PBEsol run on V3Re (Fm-3m, No. 225) finished: C44 = 52.58 GPa, Voigt-Reuss-Hill Poisson ratio ν_VRH = 0.373, polycrystalline longitudinal sound velocity = 5.737 km s⁻¹, polycrystalline transverse sound velocity = 2.582 km s⁻¹, Debye temperature from elastic constants = 366.8 K
PET-OMAD-S (machine-learned potential) run on LaMo2Ge2C (P4/mmm) finished: C44 = 65.69 GPa, Voigt-Reuss-Hill Poisson ratio ν_VRH = 0.268, polycrystalline longitudinal sound velocity = 5.507 km s⁻¹, polycrystalline transverse sound velocity = 3.099 km s⁻¹, Debye temperature from elastic constants = 402.3 K
PET-OMat-S (machine-learned potential) run on PdAgAl2 (P4/mmm, No. 123) finished: C44 = 53.25 GPa, Voigt-Reuss-Hill Poisson ratio ν_VRH = 0.388, polycrystalline longitudinal sound velocity = 4.644 km s⁻¹, polycrystalline transverse sound velocity = 1.987 km s⁻¹, Debye temperature from elastic constants = 268.1 K
PBEsol run on InBNP (R3m, No. 160) finished: C44 = 52.43 GPa, Voigt-Reuss-Hill Poisson ratio ν_VRH = 0.264, polycrystalline longitudinal sound velocity = 6.779 km s⁻¹, polycrystalline transverse sound velocity = 3.837 km s⁻¹, Debye temperature from elastic constants = 530.4 K
SevenNet-0 (machine-learned potential) run on LuCuOTe (P4/nmm, No. 129) finished: C44 = 14.74 GPa, Voigt-Reuss-Hill Poisson ratio ν_VRH = 0.357, polycrystalline longitudinal sound velocity = 3.615 km s⁻¹, polycrystalline transverse sound velocity = 1.704 km s⁻¹, Debye temperature from elastic constants = 216.8 K
SevenNet-0 (machine-learned potential) run on InTiPt6 (P4/mmm, No. 123) finished: C44 = 50.22 GPa, Voigt-Reuss-Hill Poisson ratio ν_VRH = 0.393, polycrystalline longitudinal sound velocity = 3.977 km s⁻¹, polycrystalline transverse sound velocity = 1.671 km s⁻¹, Debye temperature from elastic constants = 223.0 K
PET-OMat-S+D3(BJ) (machine-learned potential) run on HfTi2SiC4 (P3m1, No. 156) finished: C44 = 36.62 GPa, Voigt-Reuss-Hill Poisson ratio ν_VRH = 0.380, polycrystalline longitudinal sound velocity = 6.219 km s⁻¹, polycrystalline transverse sound velocity = 2.736 km s⁻¹, Debye temperature from elastic constants = 392.4 K
MACE-MPA-0 (machine-learned potential) run on ScIn2AlN4 (I-4, No. 82) finished: C44 = 71.15 GPa, Voigt-Reuss-Hill Poisson ratio ν_VRH = 0.317, polycrystalline longitudinal sound velocity = 6.125 km s⁻¹, polycrystalline transverse sound velocity = 3.171 km s⁻¹, Debye temperature from elastic constants = 436.4 K
PET-OMat-S (machine-learned potential) run on SrAgZnGe2 (I-4m2, No. 119) finished: C44 = 30.20 GPa, Voigt-Reuss-Hill Poisson ratio ν_VRH = 0.277, polycrystalline longitudinal sound velocity = 3.888 km s⁻¹, polycrystalline transverse sound velocity = 2.158 km s⁻¹, Debye temperature from elastic constants = 257.3 K
PET-MAD-S 1.6 (machine-learned potential) run on Pb3MgSe2Te2 (R3m, No. 160) finished: C44 = 29.42 GPa, Voigt-Reuss-Hill Poisson ratio ν_VRH = 0.294, polycrystalline longitudinal sound velocity = 3.108 km s⁻¹, polycrystalline transverse sound velocity = 1.680 km s⁻¹, Debye temperature from elastic constants = 179.6 K
PET-MAD-S 1.6 (machine-learned potential) run on KHCl2 (I4/mcm) finished: C44 = 7.37 GPa, Voigt-Reuss-Hill Poisson ratio ν_VRH = 0.264, polycrystalline longitudinal sound velocity = 3.944 km s⁻¹, polycrystalline transverse sound velocity = 2.233 km s⁻¹, Debye temperature from elastic constants = 258.3 K
SevenNet-0 (machine-learned potential) run on Ir3Cu (P4/mmm, No. 123) finished: C44 = 68.87 GPa, Voigt-Reuss-Hill Poisson ratio ν_VRH = 0.410, polycrystalline longitudinal sound velocity = 4.383 km s⁻¹, polycrystalline transverse sound velocity = 1.715 km s⁻¹, Debye temperature from elastic constants = 238.4 K
MACE-MPA-0 (machine-learned potential) run on SrYZn (P4/nmm, No. 129) finished: C44 = 15.76 GPa, Voigt-Reuss-Hill Poisson ratio ν_VRH = 0.294, polycrystalline longitudinal sound velocity = 3.294 km s⁻¹, polycrystalline transverse sound velocity = 1.779 km s⁻¹, Debye temperature from elastic constants = 185.1 K
PET-OMAD-S+D3(BJ) (machine-learned potential) run on Li2TlGaSe4 (I-4, No. 82) finished: C44 = 19.96 GPa, Voigt-Reuss-Hill Poisson ratio ν_VRH = 0.338, polycrystalline longitudinal sound velocity = 3.264 km s⁻¹, polycrystalline transverse sound velocity = 1.615 km s⁻¹, Debye temperature from elastic constants = 187.9 K
SevenNet-0 (machine-learned potential) run on CuSiAsSe (R3m, No. 160) finished: C44 = 11.14 GPa, Voigt-Reuss-Hill Poisson ratio ν_VRH = 0.394, polycrystalline longitudinal sound velocity = 4.162 km s⁻¹, polycrystalline transverse sound velocity = 1.741 km s⁻¹, Debye temperature from elastic constants = 211.6 K
MACE-MPA-0 (machine-learned potential) run on LaSnSbSe6 (P312, No. 149) finished: C44 = 14.08 GPa, Voigt-Reuss-Hill Poisson ratio ν_VRH = 0.410, polycrystalline longitudinal sound velocity = 3.327 km s⁻¹, polycrystalline transverse sound velocity = 1.300 km s⁻¹, Debye temperature from elastic constants = 142.1 K
PET-OMat-S (machine-learned potential) run on CaLa2Cu (R-3m, No. 166) finished: C44 = 11.60 GPa, Voigt-Reuss-Hill Poisson ratio ν_VRH = 0.377, polycrystalline longitudinal sound velocity = 2.591 km s⁻¹, polycrystalline transverse sound velocity = 1.151 km s⁻¹, Debye temperature from elastic constants = 120.1 K
PET-OMat-S (machine-learned potential) run on IrCo3Al4 (P4/mmm, No. 123) finished: C44 = 131.3 GPa, Voigt-Reuss-Hill Poisson ratio ν_VRH = 0.259, polycrystalline longitudinal sound velocity = 6.359 km s⁻¹, polycrystalline transverse sound velocity = 3.629 km s⁻¹, Debye temperature from elastic constants = 522.0 K
PET-OMat-S (machine-learned potential) run on Cu2InSnSb2 (R3m, No. 160) (remark: doubtful: it relaxed to a cell whose proportions differ from the given one's by over 8%) finished: C44 = 16.97 GPa, Voigt-Reuss-Hill Poisson ratio ν_VRH = 0.421, polycrystalline longitudinal sound velocity = 3.295 km s⁻¹, polycrystalline transverse sound velocity = 1.217 km s⁻¹, Debye temperature from elastic constants = 144.7 K
SevenNet-l3i5 (machine-learned potential) run on TiPt4 (I4/m, No. 87) finished: C44 = 84.88 GPa, highest zone-center phonon frequency of the computed cell = 174.1 cm^-1, Voigt-Reuss-Hill Poisson ratio ν_VRH = 0.368, polycrystalline longitudinal sound velocity = 4.240 km s⁻¹, polycrystalline transverse sound velocity = 1.936 km s⁻¹, Debye temperature from elastic constants = 260.8 K
PET-OMAD-S (machine-learned potential) run on Ca2Hg2SiGe (P-6m2, No. 187) finished: C44 = 28.07 GPa, Voigt-Reuss-Hill Poisson ratio ν_VRH = 0.242, polycrystalline longitudinal sound velocity = 3.646 km s⁻¹, polycrystalline transverse sound velocity = 2.127 km s⁻¹, Debye temperature from elastic constants = 247.3 K
PBEsol run on Y2AgSi (Fm-3m, No. 225) finished: C44 = 43.76 GPa, Voigt-Reuss-Hill Poisson ratio ν_VRH = 0.325, polycrystalline longitudinal sound velocity = 4.586 km s⁻¹, polycrystalline transverse sound velocity = 2.338 km s⁻¹, Debye temperature from elastic constants = 279.1 K
PET-OMat-S (machine-learned potential) run on MnNiAl (P4/nmm) finished: C44 = 138.0 GPa, Voigt-Reuss-Hill Poisson ratio ν_VRH = 0.284, polycrystalline longitudinal sound velocity = 6.642 km s⁻¹, polycrystalline transverse sound velocity = 3.648 km s⁻¹, Debye temperature from elastic constants = 535.1 K
rVV10 run on zirconium tungstate (P-3m1, No. 164) (remark: doubtful: it relaxed to a cell whose proportions differ from the given one's by over 8%) finished: C44 = -7.44 GPa
rev-vdW-DF2 run on NbMo3 (Fm-3m, No. 225) finished: C44 = 87.33 GPa, Voigt-Reuss-Hill Poisson ratio ν_VRH = 0.309, polycrystalline longitudinal sound velocity = 6.316 km s⁻¹, polycrystalline transverse sound velocity = 3.320 km s⁻¹, Debye temperature from elastic constants = 437.9 K
PET-OMAD-S (machine-learned potential) run on hcp lithium metal finished: C44 = 4.72 GPa, highest zone-center phonon frequency of the computed cell = 326.1 cm^-1, Voigt-Reuss-Hill Poisson ratio ν_VRH = 0.344, polycrystalline longitudinal sound velocity = 5.755 km s⁻¹, polycrystalline transverse sound velocity = 2.809 km s⁻¹, Debye temperature from elastic constants = 344.6 K [measured: Debye temperature 355 K (hcp, calorimetric); Li (Im-3m): Poisson's ratio 0.362, longitudinal speed of sound 6030 m/s, transverse speed of sound 2820 m/s (at 12 MHz)]
LDA run on LiNbOsPb (F-43m, No. 216) finished: C44 = 76.00 GPa, Voigt-Reuss-Hill Poisson ratio ν_VRH = 0.349, polycrystalline longitudinal sound velocity = 4.442 km s⁻¹, polycrystalline transverse sound velocity = 2.140 km s⁻¹, Debye temperature from elastic constants = 285.4 K
SevenNet-0 (machine-learned potential) run on Mg3Cu2Ag3 (P-62m, No. 189) finished: C44 = 22.52 GPa, Voigt-Reuss-Hill Poisson ratio ν_VRH = 0.345, polycrystalline longitudinal sound velocity = 4.022 km s⁻¹, polycrystalline transverse sound velocity = 1.958 km s⁻¹, Debye temperature from elastic constants = 253.6 K
SevenNet-0 (machine-learned potential) run on Zr2Pt2GeSi (R3m, No. 160) finished: C44 = 20.20 GPa, Voigt-Reuss-Hill Poisson ratio ν_VRH = 0.433, polycrystalline longitudinal sound velocity = 4.247 km s⁻¹, polycrystalline transverse sound velocity = 1.463 km s⁻¹, Debye temperature from elastic constants = 183.5 K
MACE-MPA-0 (machine-learned potential) run on Cs3Au2Br (P4/mmm, No. 123) finished: C44 = 4.79 GPa, Voigt-Reuss-Hill Poisson ratio ν_VRH = 0.287, polycrystalline longitudinal sound velocity = 1.828 km s⁻¹, polycrystalline transverse sound velocity = 0.999 km s⁻¹, Debye temperature from elastic constants = 95.95 K
PET-OMAD-S (machine-learned potential) run on ZnCd3Te3Se (R3m) finished: C44 = 13.64 GPa, Voigt-Reuss-Hill Poisson ratio ν_VRH = 0.342, polycrystalline longitudinal sound velocity = 3.350 km s⁻¹, polycrystalline transverse sound velocity = 1.642 km s⁻¹, Debye temperature from elastic constants = 174.7 K
PET-OMat-S (machine-learned potential) run on CaCo2SiP (I4mm, No. 107) finished: C44 = 94.34 GPa, Voigt-Reuss-Hill Poisson ratio ν_VRH = 0.200, polycrystalline longitudinal sound velocity = 6.627 km s⁻¹, polycrystalline transverse sound velocity = 4.059 km s⁻¹, Debye temperature from elastic constants = 548.0 K